TaMnGa4Al2 in P4/mmm was studied in r²SCAN, where its formation enthalpy equals -0.15 eV per atom.